DFT results

At the SevenNet-0 (machine-learned potential) level, Au3Zn [P-6m2] shows an incompressibility of 124 GPa. According to GGA-PBEsol, Al5Co2Hf [I4/mmm] has an incompressibility of 136 GPa.